Crystal & Case & Functional & Remark & Result \\
\hline
Ru on Mo's site in amorphous MoN & mean over sites & RPBE on r2SCAN geometries & not checked against measurements; a learned potential made the glass; only 2 sites gave a value; sites were chosen for an easy hop of the host's atom & binding energy with an adjacent molybdenum vacancy, positive when binding is favorable 0.14 eV; vacancy-mechanism activation energy referenced to Mo self-diffusion, ΔE$_{m}$ − E$_{b}$ with E$_{b}$ positive for attraction -0.47 eV \\
Al on Mo's site in amorphous Mo2C & mean over sites & RPBE on r2SCAN geometries & not checked against measurements; a learned potential made the glass; sites were chosen for an easy hop of the host's atom & binding energy with an adjacent molybdenum vacancy, positive when binding is favorable 0.22 eV; energy barrier for hopping into an adjacent Mo vacancy 0.36 eV; vacancy-mechanism activation energy referenced to Mo self-diffusion, ΔE$_{m}$ − E$_{b}$ with E$_{b}$ positive for attraction -0.92 eV \\
W substituting for Mo in amorphous MoN & mean over sites & PBEsol on r2SCAN geometries & not checked against measurements; a learned potential made the glass; sites were chosen for an easy hop of the host's atom & binding energy with an adjacent molybdenum vacancy, positive when binding is favorable 0.06 eV; energy barrier for hopping into an adjacent Mo vacancy 1.38 eV; vacancy-mechanism activation energy referenced to Mo self-diffusion, ΔE$_{m}$ − E$_{b}$ with E$_{b}$ positive for attraction 0.01 eV \\